First-principles data

Calculations on the (101) surface plane of Ta₂VMo₃ (space group P4/mmm) (11.9 Å thick) with HSE06 hybrid DFT (remark: doubtful: it includes the strain energy of another functional's geometry) yield a surface energy of 3.3 J/m².
Calculations on the (100) surface plane of CaNi₂Ga₂ (space group I4/mmm) (8.1 Å thick) with rMS-RPBEl yield a density of states within about 0.2 eV of the Fermi level of 0.564 states/eV per atom.